Computed values

| Compound | Symmetry | System | Functional | Remark | Result |
|---|---|---|---|---|---|
| ordered GaTe₀.₅S₀.₅ | R3m | - | rev-vdW-DF2 | - | harmonic mean of the directional hole effective masses 0.347 m_0; Voigt–Reuss–Hill shear modulus 16.57 GPa; E_Hill 41.61 GPa; single-crystal elastic constant C11 77.01 GPa; single-crystal elastic constant C12 20.75 GPa |
| Mg1 O6 Sc2 Si1 | R3̄ | - | mBJ | doubtful | harmonic mean of the directional hole effective masses 2.463 m_0 |
| orthorhombic Sb₂S₃ | - | +0.75% shear strain between [001] and [010] | r2SCAN+rVV10 | - | harmonic mean of the directional hole effective masses 0.705 m_0 |
| Br1 Ir1 Te1 | R3m | - | DFT (LDA) | - | harmonic mean of the directional hole effective masses 0.916 m_0 |